Simulation summary

* V$_2$CoPd$_9$ (P4/mmm): r2SCAN meta-GGA net spin moment 0.44 Bohr magnetons per atom